Within r²SCAN+U, Pu(SO4)2 in R3, No. 146 is found to have an average volume of plutonium atoms by Bader partitioning of 16.7 Å^3, an average volume of sulfur atoms by Bader partitioning of 3.6 Å^3 and an average volume of oxygen atoms by Bader partitioning of 16.9 Å^3. Zr5Rh in Cmmm, No. 65 was studied in DFT-r2SCAN, where its modulus of rigidity (G) equals 37.7 GPa, its modulus of elasticity equals 101 GPa, its Poisson's ratio σ equals 0.34, its crystallographic density Dx equals 7.28 g/cc, its bulk modulus B equals 104 GPa and its universal anisotropy index A^U equals 0.61. Sr3Ag2Au4 in C2/m, No. 12 was studied in DFT-r2SCAN, where its ρλ product along the least favorable axis equals 33.4 ×10⁻¹⁶ Ω m². RbK3(O2)3 in R-3c, No. 167 was studied in DFT-r2SCAN, where its minimum O–O interatomic distance equals 1.38 Å, its shortest K–O distance equals 2.60 Å and its shortest Rb–O distance equals 2.88 Å. Within r²SCAN with spin–orbit coupling, MgHg4S5 in I-4m2, No. 119 is found to have a SOC-induced valence-band spin splitting of 4 meV, a k-linear spin-splitting coefficient of the valence band of 0.33 eV Å, an energy separation of the spin-split conduction bands of 1 meV and a conduction-band spin-splitting coefficient α of 0.28 eV Å. Rb3LaCe2S6 in C2/m, No. 12 was studied in r²SCAN+rVV10, where its formation energy from the elements equals -2.15 eV atom⁻¹. Within r²SCAN+rVV10, Cs2MgInSb2 in Ibam is found to have an average volume of cesium atoms by Bader partitioning of 41.8 Å^3, an average volume of magnesium atoms by Bader partitioning of 8.7 Å^3, an average volume of indium atoms by Bader partitioning of 27.3 Å^3 and an average volume of antimony atoms by Bader partitioning of 52.5 Å^3. Hf2NiAu3Al2 in P3m1 was studied in DFT-r2SCAN, where its shortest Ni–Al distance equals 2.53 Å, its shortest Au–Al distance equals 2.63 Å, its shortest Hf–Ni distance equals 2.68 Å and its shortest Hf–Au distance equals 2.71 Å. Within r²SCAN+rVV10, CuTe2Se2 in C2/c, No. 15 is found to have a crystallographic density Dx of 6.10 g/cc. Within r²SCAN+U, Sr2Cu(HSeO3)2(SeO3)2 in P-1, No. 2 is found to have a total magnetic moment per atom of 0.00 μB/atom. FrGeF5 in Imma, No. 74 was studied in DFT-r2SCAN, where its energy offset between the first and second valence bands equals 0.00 eV. Within DFT-r2SCAN, Pd5Pt5Au2 in P-1, No. 2 is found to have a ρλ product along the least favorable axis of 9.09 ×10⁻¹⁶ Ω m² and a degree of transport spin polarisation of 9 %. Na3AuS2 in R-3c, No. 167 was studied in DFT-r2SCAN, where its EFG tensor eigenvalue Vzz for Na equals 0.56 ×10²¹ V/m², its Na quadrupolar asymmetry parameter ηQ equals 0.24, its Na NQCC (absolute value) equals 1.40 MHz, its frequency of the uppermost Na NQR line equals 0.708 MHz, its EFG tensor eigenvalue Vzz for S equals 10.1 ×10²¹ V/m² and its S quadrupolar asymmetry parameter ηQ equals 0.00. Sm2US5 in Pnma, No. 62 was studied in DFT-r2SCAN, where its ratio of bulk to shear moduli (K/G) equals 1.85, its longitudinal wave speed cL equals 4.57 km s⁻¹, its transverse acoustic velocity equals 2.56 km s⁻¹, its Debye sound velocity vD equals 2.85 km s⁻¹, its Debye temperature (ΘD) equals 301 K and its minimum lattice thermal conductivity equals 0.68 W/(m·K). Within DFT-r2SCAN, Sr4IrAu in P4/mmm, No. 123 is found to have a reflectance at 450 nm of 52 %, a reflectance at 550 nm of 58 %, a reflectance at 633 nm of 63 % and a reflectance at 650 nm of 64 %. Within DFT-r2SCAN, Pd3Te4 in C2/m, No. 12 is found to have a modulus of rigidity (G) of 24.7 GPa, a modulus of elasticity of 67.0 GPa, a Poisson's ratio σ of 0.36, a crystallographic density Dx of 8.33 g/cc, a bulk modulus B of 76.1 GPa and a universal anisotropy index A^U of 0.29.